Computed values

Within DFT-HSE06, VAl4O7 [Cmcm] is found to have a calculated widest DOS gap near the Fermi level E_F of 2.263 eV, a calculated energy gap between occupied and unoccupied states of 2.263 eV and a max. atomic spin moment m_s of 2.422 μB.
A (101) film of YAuBi2 (about 8 Å thick ({112} on the underlying tetragonal axes), with Sb for the outermost Bi) was studied in rev-vdW-DF2, where its work function equals 4.41 eV.
Within mBEEF, Ta2Nb5 [C2/m] is found to have an electronic density of states near the Fermi level (within about 0.4 eV) of 1.346 states/eV per atom.
Within DFT-r2SCAN, a sheet of Ca2MnI6 is found to have a CBM depth below vacuum of 3.44 eV.
tetragonal MgSc₃Pd₁₂ [P4/mmm] was studied in MGGAC, where its electronic density of states near the Fermi level (within about 0.4 eV) equals 0.687 states/eV per atom.
monoclinic CeYRh₂P₂ [Pc] was studied in DFT-HSE06, where its calculated bandgap energy equals 0.00 eV.
monoclinic Au₂Zn₂Al [P2/c] was studied in DFT-r2SCAN, where its length of lattice vector a equals 4.369 Å, its unit cell dimension b equals 9.008 Å and its cell parameter along the c axis equals 6.097 Å.
Within BEEF-vdW, Ni2AuIn2 [P4/mbm] (remark: doubtful: it includes the strain energy of another functional's geometry) is found to have a formation energy from the elements of -0.09 eV/atom.